DFT results

Cu<sub>2</sub>MgO<sub>4</sub> (No. 156)
functional: HSE06
calculated gap of one spin: 1.73 eV

CaAgSb (No. 62)
functional: r²SCAN
mean Bader basin volume (Ca): 14.8 Å³
mean Bader basin volume (Ag): 23.3 Å³
mean Bader basin volume (Sb): 36.8 Å³

PdSbO4 (P2/c)
functional: r²SCAN
sizes of spin moments (with spin-orbit coupling, Pd): 0.54 μB

Y<sub>2</sub>IrGa<sub>2</sub> (No. 12)
functional: r²SCAN
states at Fermi level with spin-orbit coupling: 0.49 per eV per atom

C<sub>26</sub>H<sub>20</sub>N<sub>6</sub> (No. 2)
functional: r2SCAN+rVV10
energy above hull: 281 meV/atom
cohesive energy: 5.21 eV/atom
density: 1.39 g/cm³

Sc<sub>5</sub>Co<sub>2</sub>As (No. 140)
functional: r²SCAN
net magnetic moment: 0.00 μB per atom

Sr<sub>3</sub>Te<sub>2</sub>Se (No. 71)
functional: r2SCAN+rVV10
electron mass (along b): 0.34 m_e
electron mass (along a): 0.39 m_e
electron mass (along c): 0.41 m_e

Mg5InSn2 (Immm)
functional: r²SCAN
formation energy: -0.07 eV per atom

C<sub>13</sub>H<sub>17</sub>ClN<sub>2</sub>O (No. 2)
functional: r2SCAN+rVV10
mean Bader charge (C): 0.21 e
mean Bader charge (H): 0.10 e
mean Bader charge (O): -1.12 e
mean Bader charge (N): -1.31 e
mean Bader charge (Cl): -0.77 e

MnF<sub>6</sub> (No. 2)
functional: HSE06
sizes of the largest moments within atomic spheres (Mn): 1.76 μB
sizes of the largest moments within atomic spheres (F): 0.47 μB

K<sub>3</sub>MnO<sub>3</sub> (No. 14)
functional: r2SCAN+U
bulk modulus: 42 GPa

Ca<sub>2</sub>ZnO<sub>3</sub> (No. 71)
functional: r²SCAN
shear modulus: 39.8 GPa
Young's modulus: 108 GPa
Poisson ratio: 0.36
density: 4.33 g/cm³
hydrostatic bulk modulus: 132 GPa
universal anisotropy index: 14